Simulation summary

AgNi$_4$Nb (F-43m, no. 216)
functional: r²SCAN
number of electrons in occupied 4d states per Nb atom: 4.4
band center ε_4d − E$_F$ of occupied Nb states: -3.05 eV
number of electrons in occupied 3d states per Ni atom: 8.8
band center ε_3d − E$_F$ of occupied Ni states: -2.22 eV
number of electrons in occupied 4d states per Ag atom: 9.7
band center ε_4d − E$_F$ of occupied Ag states: -5.58 eV

C26H26F2O2Ti (C2)
functional: r2SCAN+rVV10
number of electrons in occupied 2p states per O atom: 4.2
band center ε_2p − E$_{VBM}$ of occupied O states: -4.57 eV
number of electrons in occupied 2p states per F atom: 5.5
band center ε_2p − E$_{VBM}$ of occupied F states: -4.20 eV